Calculations on a Ru_{Ti} center in rhombohedral barium titanate with r2SCAN yield a distance from the Ru atom to its nearest neighbour, O (charge -2) of 2.09 Å and a displacement of the Ru atom from the lattice site (charge -2) of 0.13 Å. With DD-RSH-CAM, we obtain for a Ru_{Zn} center in MgZnO2 (space group Pmc2_1, orthorhombic) (chemically ordered alloy) a distance from the Ru atom to its nearest neighbour, O (charge 0) of 2.11 Å and a displacement of the Ru atom from the lattice site (charge 0) of 0.11 Å. Calculations on a Ru_{Si} center in hafnon (hafnium silicate) with HSE06 yield a distance from the Ru atom to its nearest neighbour, O (charge +2) of 1.74 Å, a displacement of the Ru atom from the lattice site (charge +2) of 0.00 Å, a distance from the Ru atom to its nearest neighbour, O (charge +1) of 1.77 Å, a displacement of the Ru atom from the lattice site (charge +1) of 0.01 Å, a distance from the Ru atom to its nearest neighbour, O (charge -1) of 1.87 Å and a displacement of the Ru atom from the lattice site (charge -1) of 0.01 Å.